Simulation summary

| Crystal | Space group | System | Theory | Theoretical VBM–CBM gap [eV] |
|---|---|---|---|---|
| Mn$_{2}$Fe$_{5}$ | P$\bar{1}$, no. 2 | (010) surface, film thickness 10.6 Å | HSE12s | 0.00 |
| SrCaAg4Ge2S8 | P222 | - | GW (G₀W₀@HSE06) | 1.53 |
| Sr$_{3}$CoC$_{3}$N$_{3}$ | P6$_{3}$/m, no. 176 | - | N12-SX | 1.81 |
| PdAu$_{5}$Cu$_{4}$ | Cmmm, no. 65 | - | HSE | 0.00 |